AuAlAsCl in R3m, rhombohedral by PBEsol+D3(BJ) => formation energy from the elements -0.26 eV per atom
HgCdSTe in R3m, rhombohedral, -1.5% equibiaxial strain in (101̄0) by DFT (PBEsol) => out-of-plane strain ε⊥ for the (101̄0) orientation 1.676 %